bare monoclinic HfO2(-111), surface Hf atom (bonded to 6 O and H; 1.4 Å below the adsorbate-free surface's top heavy atom) beside intact adsorbed SiH3(NiPr2), coverage 0.76 per nm² by PBEsol ΔSCF on r2SCAN+rVV10 geometries (remark: its lab check passed, but had no case like this; its calibration, in a metal, may not carry over; at best metastable, as a reacted form is lower; less sure for a transition metal in a compound) => Hf 4f7/2 binding energy (referenced to the vacuum level of the adsorbate-free surface, calibrated to one measured line) 21.21 eV